| Formula | Symmetry | Functional | Density [g/cm³] | Energy above competing phases [meV/atom] | Cohesive energy [eV/atom] |
|---|---|---|---|---|---|
| monoclinic P₂SeS₂ | C2 | r2SCAN+rVV10 | 2.85 | 22 | 3.34 |